## hydroxyl-covered monoclinic HfO2(-111) with OH densities of 2.3 nm⁻² (terminal) and 2.3 nm⁻² (bridging), surface Hf atom (bonded to 6 O, and to Ru of the adsorbate; 1.6 Å below the adsorbate-free surface's top heavy atom) beside the adsorbed product of the step O-H* + Ru(EtCp)(dmpd) → O-Ru(EtCp)* + Hdmpd (dmpd = 2,4-dimethylpentadienyl), coverage 0.76 per nm²
PBEsol ΔSCF on r²SCAN+rVV10 geometries results
remark: its lab check passed, but had no case like this; the product may have lower forms; less sure for a transition metal in a compound
Hf 4f7/2 CLS relative to the substrate component: -0.31 eV

## low-cristobalite SiO2 (101) facet terminated by single silanols at 4.9/nm², Hf atom (in C13H17HfO4; bonded to O and 6 C, and to 2 O of the surface) of the adsorbed product of the step O-Hf(MeCp)2(OMe)* + O3 → O-Hf(MeCp)(OMe)(MeCpO3)* (earlier: Hf(MeCp)2Me(OMe) binds at O-H and loses Me as CH4), coverage 0.61 per nm²
r²SCAN ΔSCF on r²SCAN+rVV10 geometries results
remark: not checked against measurements; the product may have lower forms; less sure for a transition metal in a compound
core-level Hf 4f7/2 binding-energy shift (relative to Hf bonded to O and 11 C in gaseous Hf(MeCp)2Me(OMe)): 1.09 eV
initial-state part of the Hf 4f7/2 shift (relative to Hf bonded to O and 11 C in gaseous Hf(MeCp)2Me(OMe)): 1.54 eV
final-state (screening) part of the Hf 4f7/2 shift (relative to Hf bonded to O and 11 C in gaseous Hf(MeCp)2Me(OMe)): -0.45 eV